Calculations on gaseous Si(SiH3)Cl2 (name: dichloro(silyl)silicon) with PBE0-D3(BJ)//ωB97X-D3(BJ) yield an adiabatic ionization potential of 7.35 eV.
With PBE0-D3(BJ)//ωB97X-D3(BJ), we obtain for gaseous CH2I2 (name: diiodomethane) (remark: not checked against measurements) an adiabatic ionization energy (AIE) including structural rearrangement of the cation of 8.95 eV, an EA_v of 0.28 eV and an adiabatic EA with the anion optimized to a complex of weakly interacting fragments of 1.17 eV.
With CCSD(T)//ωB97X-D3(BJ), we obtain for gaseous CBrI3 (name: bromotriiodomethane) (remark: not checked against measurements) an adiabatic ionization energy (AIE) including structural rearrangement of the cation of 9.06 eV, an EA_v of 1.39 eV, an adiabatic electron affinity (EA_a) of 1.98 eV and a vertical detachment energy (VDE) of the anion of 2.52 eV.
Calculations on gaseous CoCp(CO)2 (name: dicarbonyl(cyclopentadienyl)cobalt) with B2GP-PLYP-D3(BJ)//ωB97X-D3(BJ) (remark: this method's mean absolute error is over its lab check's limit; the double hybrid and the other functionals disagree) yield an adiabatic ionization potential of 8.16 eV.
With ωB97M-V//ωB97X-D3(BJ), we obtain for gaseous RuH2(CO) (name: carbonyldihydridoruthenium) (remark: not checked against measurements; a ground state's spin is unsure) an adiabatic ionization energy (AIE) including structural rearrangement of the cation of 7.95 eV.
Calculations on gaseous ClCO (name: chloroformyl radical) with r2SCAN-D4//ωB97X-D3(BJ) yield an adiabatic ionization potential of 8.46 eV.
With ωB97M-V//ωB97X-D3(BJ), we obtain for gaseous NH (name: imidogen) (remark: a ground state's spin is unsure) an adiabatic ionization potential of 13.44 eV.
With ωB97M-V//ωB97X-D3(BJ), we obtain for gaseous TaCl5(NH3) (name: amminepentachlorotantalum) (remark: not checked against measurements) an adiabatic ionization potential of 9.79 eV, an EA_v of 2.12 eV, an adiabatic electron affinity (EA_a) of 2.44 eV and a vertical detachment energy (VDE) of the anion of 2.72 eV.
With PBE0-D3(BJ)//ωB97X-D3(BJ), we obtain for gaseous GaMe2(NEtMe) (name: (ethylmethylamido)dimethylgallium) (remark: not checked against measurements) an adiabatic ionization potential of 7.17 eV.
With CCSD(T)//ωB97X-D3(BJ), we obtain for gaseous Ir(NO) (name: nitrosyliridium) (remark: not checked against measurements; includes a large, rough spin-orbit shift; spin-contaminated) an adiabatic ionization potential of 8.34 eV.
With ωB97M-V//ωB97X-D3(BJ), we obtain for gaseous SiH2(dmae) (name: (2-dimethylaminoethoxo)dihydridosilicon) (remark: not checked against measurements) an adiabatic ionization potential of 4.32 eV.
With ωB97M-V//ωB97X-D3(BJ), we obtain for gaseous CCl3Br (name: bromotrichloromethane) (remark: not checked against measurements) an adiabatic ionization energy (cation is a weakly bound complex of fragments) of 9.97 eV and an adiabatic electron affinity (EA_a) of 1.41 eV.
Calculations on gaseous Si(CH2tBu)(OMe)2 (name: dimethoxo(neopentyl)silicon) with ωB97M-V//ωB97X-D3(BJ) (remark: not checked against measurements) yield an adiabatic ionization potential of 5.50 eV.
With ωB97M-V//ωB97X-D3(BJ), we obtain for gaseous W(CF3)F4 (name: tetrafluoro(trifluoromethyl)tungsten) (remark: not checked against measurements) an adiabatic ionization energy (AIE) including structural rearrangement of the cation of 9.09 eV.
With PBE0-D3(BJ)//ωB97X-D3(BJ), we obtain for gaseous Zn(CF3)2 (name: bis(trifluoromethyl)zinc) (remark: not checked against measurements) an adiabatic ionization potential of 9.99 eV, an adiabatic electron affinity (EA_a) of 0.98 eV and a vertical detachment energy (VDE) of the anion of 2.17 eV.
With ωB97M-V//ωB97X-D3(BJ), we obtain for gaseous Mn(CO)3 (name: tricarbonylmanganese) an adiabatic ionization potential of 6.24 eV.
With r2SCAN-D4//ωB97X-D3(BJ), we obtain for gaseous IrO4 (name: iridium tetroxide) (remark: not checked against measurements) an adiabatic ionization potential of 9.87 eV, an EA_v of 2.77 eV, an adiabatic electron affinity (EA_a) of 3.19 eV and a vertical detachment energy (VDE) of the anion of 3.27 eV.
Calculations on gaseous C6H5ClN (SMILES [NH]c1ccc(Cl)cc1) with ωB97M-V//ωB97X-D3(BJ) (remark: not checked against measurements) yield an adiabatic ionization potential of 7.86 eV.
With B2GP-PLYP-D3(BJ)//ωB97X-D3(BJ), we obtain for gaseous SiBr (name: bromosilylidyne radical) an adiabatic ionization potential of 7.23 eV.
With ωB97M-V//ωB97X-D3(BJ), we obtain for gaseous BH2(NHtBu) (name: (tert-butylamino)borane) (remark: not checked against measurements) an adiabatic ionization potential of 9.29 eV.
With ωB97M-V//ωB97X-D3(BJ), we obtain for gaseous GeH2(NCO) (name: dihydrido(isocyanato)germanium) (remark: not checked against measurements) an adiabatic ionization potential of 7.76 eV.
Calculations on gaseous TaF3(NHMe) (name: trifluoro(methylamido)tantalum) with ωB97M-V//ωB97X-D3(BJ) (remark: not checked against measurements) yield an adiabatic ionization potential of 6.51 eV.
With PBE0-D3(BJ)//ωB97X-D3(BJ), we obtain for gaseous Zn(dmae) (name: (2-dimethylaminoethoxo)zinc) (remark: not checked against measurements; the ion is at best metastable) an adiabatic ionization potential of 6.59 eV.
Calculations on gaseous GaCl2(NMe2) (name: dichloro(dimethylamido)gallium) with CCSD(T)//ωB97X-D3(BJ) (remark: not checked against measurements) yield an adiabatic ionization potential of 8.50 eV, an adiabatic electron affinity (EA_a) of 1.12 eV and a vertical detachment energy (VDE) of the anion of 2.25 eV.